DFT results

With RPBE//r2SCAN+rVV10, we obtain for the etch step *TiBr + HBr(g) → *TiBr-Br + H (on 1 O) (HBr splitting its H-Br bond; once the site has reacted with 1 HBr) on bare (110) surface of rutile TiO₂ (lateral cell area of 1.15 nm²) (remark: not checked against measurements; other bonds change too; sensitive to the slab's thickness; the product isn't quite the equation's) a reaction energy ΔEr from the isolated reactants to the product of 0.32 eV.
With HSE06 on r2SCAN+rVV10 geometries, we obtain for a free-standing (112) film of 8 cation layers cut from tetragonal (P42/nmc) HfO2 (indexed on a 3.6 × 3.6 × 5.2 Å cell, with 1 HF taken up on each face per 36 Å² cell) (remark: not checked against measurements; it may have no barrier to the lower form; only metastable) a surface energy γ (mean of both faces, relative to the crystal and free HF at 0 K) of 0.34 J/m2, an E_form from bulk monoclinic P21/c and free molecular HF at 0 K of 252.0 meV per cation and a ΔE per adsorbed HF with respect to the clean film (negative when adsorption is favored) of -3.052 eV.